SrVO3(001)/Pca2_1-HfO2(001)/SrVO3(001) heterostructure in short circuit with SrO electrode termination at both interfaces, 8 cation planes thick, cubic perovskite SrVO3 strained to fit the film, abrupt single-domain model, polarization counted from cubic fluorite; r2SCAN+rVV10 (remark: not checked against measurements); lower principal strain of the electrode to fit the film (positive if tensile) -7.2 %; higher principal strain of the electrode to fit the film (positive if tensile) -3.3 %
ferroelectric Pca2_1 ZrO2(001) film sandwiched between V(110) electrodes under short-circuit conditions, t = 8 cation planes, V (bcc) strained to film, abrupt, single-domain, P relative to Fm-3m fluorite; r2SCAN+rVV10 (remark: not checked against measurements); lower principal strain of the electrode to fit the film (positive if tensile) 2.1 %; higher principal strain of the electrode to fit the film (positive if tensile) 4.0 %
short-circuited Pt(001)/BaTiO3(001)/Pt(001) capacitor with a tetragonal P4mm film, 17 cation layers, BaO-terminated, -2% biaxial strain, fcc Pt strained to match the film, abrupt interfaces, single domain; r2SCAN+rVV10 (remark: not checked against measurements); lower principal strain of the electrode to fit the film (positive if tensile) -1.3 %; higher principal strain of the electrode to fit the film (positive if tensile) -1.3 %
a shorted capacitor of wurtzite AlN (0001) between Pt(111) electrodes, 8 cation planes thick, fcc Pt strained to fit the film, abrupt single-domain model; r2SCAN+rVV10 (remark: not checked against measurements); lower principal strain of the electrode to fit the film (positive if tensile) -3.5 %; higher principal strain of the electrode to fit the film (positive if tensile) -3.5 %
ferroelectric orthorhombic (Pca2_1) ZrO2(001) sandwiched between RhAl(110) electrodes under short-circuit conditions, single-domain film of 8 cation layers, sharp interfaces, RhAl (CsCl structure) strained to the film lattice, P relative to cubic fluorite; r2SCAN+rVV10 (remark: not checked against measurements); lower principal strain of the electrode to fit the film (positive if tensile) 2.3 %; higher principal strain of the electrode to fit the film (positive if tensile) 4.1 %
ferroelectric Pca2_1 Hf0.5Zr0.5O2(111) film sandwiched between Ti(0001) electrodes under short-circuit conditions, hcp titanium strained onto a cation-ordered film of 6 cation planes, sharp-interface monodomain model, polarization relative to the cubic CaF₂-type structure; r2SCAN+rVV10 (remark: not checked against measurements); lower principal strain of the electrode to fit the film (positive if tensile) -7.9 %; higher principal strain of the electrode to fit the film (positive if tensile) -5.4 %
a shorted capacitor of tetragonal (P4mm) BaTiO3 (001) between Ni-ended NiAl(001) electrodes, 16 cation planes thick, ending in TiO2 below and BaO above, CsCl-type NiAl strained to fit the film, abrupt single-domain model; r2SCAN+rVV10 (remark: not checked against measurements); lower principal strain of the electrode to fit the film (positive if tensile) -1.8 %; higher principal strain of the electrode to fit the film (positive if tensile) -1.8 %
BaTiO3(001) thin-film capacitor (polar tetragonal P4mm phase) with Rh-terminated RhAl(001) electrodes at zero bias (short circuit), monodomain ferroelectric of 17 cation planes with TiO2 terminations, CsCl-type RhAl epitaxially strained to it, atomically sharp interfaces; r2SCAN+rVV10 (remark: not checked against measurements); lower principal strain of the electrode to fit the film (positive if tensile) -5.7 %; higher principal strain of the electrode to fit the film (positive if tensile) -5.7 %